Calculated properties

- BaIrSi (barium iridium silicide) [No. 198]: r2SCAN density 8.11 g/cm³, energy above competing phases 90 meV/atom, cohesive energy 5.36 eV/atom, states at Fermi level 0.70 per eV per atom
- PtTlPb intermetallic [No. 129]: r2SCAN+rVV10 density 13.66 g/cm³, energy above competing phases 23 meV/atom, cohesive energy 4.03 eV/atom, states at Fermi level 0.38 per eV per atom
- WBa6H6O6 [No. 148]: r2SCAN+rVV10 density 5.19 g/cm³, energy above competing phases 117 meV/atom, cohesive energy 4.55 eV/atom
- Sc2ZrB4Bi2 [No. 164]: r2SCAN density 7.26 g/cm³, cohesive energy 5.52 eV/atom, states at Fermi level 0.339 per eV per atom
- Sc2Hf3Ge4 (scandium hafnium germanide) [No. 62]: r2SCAN density 8.78 g/cm³, energy above competing phases 8 meV/atom, cohesive energy 5.56 eV/atom, states at Fermi level 0.58 per eV per atom
- Ti16Ru15Sb (titanium ruthenium antimonide) [No. 225]: PBEsol density 8.68 g/cm³, energy above competing phases 54 meV/atom, states at Fermi level 0.39 per eV per atom
- lithium tetrasilicate (Li2Si4O9) [No. 37]: r2SCAN+rVV10 density 2.47 g/cm³, energy above competing phases 10 meV/atom, cohesive energy 6.12 eV/atom
- Sr3Cu2Ge3 (strontium copper germanide) [No. 63]: r2SCAN density 5.13 g/cm³, energy above competing phases 38 meV/atom, cohesive energy 3.60 eV/atom, states at Fermi level 0.55 per eV per atom
- BiO5As [No. 15]: r2SCAN+rVV10 density 5.93 g/cm³, energy above competing phases 231 meV/atom, cohesive energy 3.86 eV/atom
- CaSn2Sb2 (calcium tin antimonide) [No. 166]: r2SCAN+rVV10 density 5.69 g/cm³, cohesive energy 3.41 eV/atom, states at Fermi level 0.061 per eV per atom
- Hf3RuSi3 [Cmcm]: r2SCAN density 10.40 g/cm³, energy above competing phases 22 meV/atom, cohesive energy 6.52 eV/atom, states at Fermi level 0.52 per eV per atom
- ZnBe4S5 (zinc beryllium sulfide) [No. 82]: r2SCAN density 2.82 g/cm³, energy above competing phases 12 meV/atom, cohesive energy 4.30 eV/atom